Task: estimate the DFT-LDA result for CoPtPd2Ni4 (P4mm).
Answer: magnetic moment per atom 0.67 μB per atom